compound	theory	Sb-F distance to the leaving ligand in the reactant [Å]	total Wiberg-Mayer bond order to the leaving ligand	relaxed force constant of the bond that breaks [N/m]	Bader charge on the leaving ligand in the reactant [e]	electronic dissociation energy to unrelaxed fragments [kJ/mol]
the gas-phase reaction SbF3 → SbF2 + F	PBE0-D3(BJ)	1.886	0.66	405	-0.71	479